Simulation summary

When W(CO)6 adsorbed on the clean m-HfO2(-111) surface (0.76 intact molecules per nm²) is calculated with ωB97M-V//r²SCAN+rVV10 (remark: not checked against measurements), the adsorption energy (negative if bound) is -1.40 eV.
When HCOOH on H-precovered Co(0001) at one monolayer, H in fcc hollows (1.19 intact molecules per nm²) is calculated with rev-vdW-DF2 (remark: not checked against measurements; at best metastable, as a reacted form is lower in r2SCAN+rVV10), the adsorption energy (negative if bound) is -0.22 eV.
When 1,2,4-triazole adsorbed on amorphous SiO2 with 4.1 OH per nm² (coverage 0.69 per nm², intact) is calculated with r²SCAN+rVV10 (remark: this method missed its lab check; distant slab atoms move, so it may depend on the cell's size; one small patch, and a learned potential made the glass; the surface is metastable, as it has a lower form), the adsorption energy (negative if bound) is -1.26 eV.
When acetic acid adsorbed on bare bixbyite Y2O3(111) (0.52 intact molecules per nm²) is calculated with rev-vdW-DF2//r²SCAN+rVV10 (remark: at best metastable, as a reacted form is lower in r2SCAN+rVV10), the adsorption energy (negative if bound) is -1.37 eV.
We ran rev-vdW-DF2 on Zr(OiPr)4 adsorbed on bare Cu(111) (coverage 0.67 per nm², intact) (remark: the same calculation in r2SCAN+rVV10 missed its lab check; counts from the monomer, though the vapour can be largely dimers) and found that its adsorption energy (negative if bound) is -1.47 eV.
When SiMe3(NHSiMe3) adsorbed on bare Mo(110) (coverage 0.89 per nm², intact) is calculated with r²SCAN+rVV10 (remark: this method missed its lab check), the adsorption energy (negative if bound) is -1.08 eV.
When pyridine adsorbed on bare Si(100), with buckled dimers (p(2×2)) (coverage 0.85 per nm², intact) is calculated with CCSD(T)-corrected RPA+rSE//r²SCAN+rVV10 (remark: this method missed its lab check), the adsorption energy (negative if bound) is -1.96 eV.
We ran r²SCAN+rVV10 on 1,3-dimethylimidazol-2-ylidene adsorbed on 4H-SiC(0001), with one OH on each top Si atom (1.02 intact molecules per nm²) (remark: not checked against measurements; an idealized termination; at best metastable, as a reacted form is lower in r2SCAN+rVV10) and found that its adsorption energy (negative if bound) is -0.76 eV.
When N2H4 on amorphous Si3N4 (4.3 NH2 and 4.3 NH per nm²) (0.86 intact molecules per nm²) is calculated with r²SCAN+rVV10 (remark: not checked against measurements; one small patch, and a learned potential made the glass; the surface is metastable, as it has a lower form), the adsorption energy (negative if bound) is -0.89 eV.
We ran rev-vdW-DF2//r²SCAN+rVV10 on atomic H adsorbed on fluorinated α-Al2O3(1-102), with 8.2 terminal F and 8.2 bridging F per nm² (surface coverage 0.82 /nm²) (remark: not checked against measurements; the surface is metastable, as it has a lower form) and found that its adsorption energy (negative if bound) is -0.07 eV and its adsorption energy (against half a free H2 molecule) is 2.35 eV.
We ran r²SCAN+rVV10//rev-vdW-DF2 on CoCl2 adsorbed on the Co/Si-terminated CoSi2(110) surface (remark: the same calculation in rev-vdW-DF2 missed its lab check) and found that its adsorption energy (negative if bound) is -2.94 eV and its formation energy (against Co(s), HCl(g) and H2(g)) is -2.03 eV.
When N2 adsorbed on a bare Si0.5Ge0.5(100) slab, p(2×2), dimers buckled (0.82 intact molecules per nm²) is calculated with r²SCAN+rVV10 (remark: this method missed its lab check; one random arrangement of the alloy), the adsorption energy (negative if bound) is -0.23 eV.
When SiH3Cl on Ni/Si-terminated NiSi(111) in the presence of preadsorbed silicon (2.6 × 10¹⁴ atoms/cm²) (simulation cell of 1.16 nm² in the surface plane) is calculated with r²SCAN+rVV10//rev-vdW-DF2 (remark: the same calculation in rev-vdW-DF2 missed its lab check on clean surfaces), the adsorption energy (negative if bound) is -0.34 eV and the change in adsorption energy from the clean surface (positive if weaker) is 0.03 eV.
When AlCl3 on the P-dimer-terminated InP(100)-(2×2) surface with one H on each dimer (0.72 intact molecules per nm²) is calculated with ωB97M-V//r²SCAN+rVV10 (remark: not checked against measurements; counts from the monomer, though the vapour can be largely dimers), the adsorption energy (negative if bound) is -1.89 eV.
We ran r²SCAN+rVV10 on acetone adsorbed on Ir(111), with a quarter layer of O in fcc hollows (2×2) (0.98 intact molecules per nm²) (remark: not checked against measurements) and found that its adsorption energy (negative if bound) is -1.15 eV.
When CO on an otherwise clean Rh(111) surface (1.01 intact molecules per nm²) is calculated with r²SCAN+rVV10 (remark: this method missed its lab check), the adsorption energy (negative if bound) is -2.24 eV.